Calculations on Rb2Ca2UO6 (C2/m) with r2SCAN shifted to the HSE06 gap+SOC yield a static refractive index n(0) of 1.76, a high-frequency dielectric constant of 3.11, a refractive index n (λ = 589 nm) of 1.79, an optical anisotropy Δn in the long-wavelength limit of 0.080, a birefringence Δn at 589 nm of 0.088 and an Abbe number of 36.
With r2SCAN meta-GGA, we obtain for Ti2FeIr2CuIn2 (P-4m2) a plasma frequency ω$_{p}$ of 3.08 eV, a root-mean-square Fermi velocity of 3.21 ×10⁵ m/s, a ρ$_{0λ}$ product of 18.1 ×10⁻¹⁶ Ω m², a lowest Drude plasma frequency of 3.01 eV, a largest principal plasma frequency of 3.12 eV and a figure of merit ρλ along the optimal transport axis of 17.6 ×10⁻¹⁶ Ω m².
With r2SCAN+U, we obtain for BaAgFeF$_{7}$ (Cc, monoclinic) a largest spin magnetic moment in an atom-centered sphere of 4.03 μ_B and an energy difference E$_{non}$-AM − E$_{AM}$ between the most stable non-altermagnetic and altermagnetic orders of -3.4 meV per magnetic atom.
Calculations on KBeVTe$_{3}$ (P2$_{1}$/m, monoclinic) with r2SCAN+rVV10 yield a valence band effective density of states N$_{v}$ at 300 K of 1.5e+19 per cm³, a ΔE to next VB (same spin) of 0.08 eV and an energy separation between the spin-up and spin-down valence-band maxima of 0.24 eV.
With r2SCAN shifted to the HSE06 gap, we obtain for BiScWO$_{6}$ (P$\bar{3}$1c, trigonal) a static refractive index n(0) of 2.36, a high-frequency dielectric constant of 5.55, a refractive index n (λ = 589 nm) of 2.48, an optical anisotropy Δn in the long-wavelength limit of 0.026, a birefringence Δn at 589 nm of 0.014 and a photon energy hν at the 1 per micron onset of direct absorption of 3.20 eV.
Calculations on CuFe$_{3}$(PO$_{4}$)$_{4}$ (Pm, monoclinic) with r2SCAN+U yield a θ$_{CW}$ of -194 K.
With r2SCAN+rVV10, we obtain for InGaBr$_{2}$ (P2$_{1}$/m, monoclinic) a m*$_{e}$ (∥ layers) of 0.24 m0, an n-type DOS effective mass of 0.42 m0, an effective density of states in the conduction band at 300 K of 6.9e+18 per cm³, a gap to the next-higher conduction band of 1.20 eV, a m$_{h}$* of 0.33 m0 and an in-plane m$_{h}$* of 0.30 m0.
Calculations on La9YIn2 (P4/mmm) with r2SCAN meta-GGA yield a ΔH$_{f}$ of -0.24 eV per atom.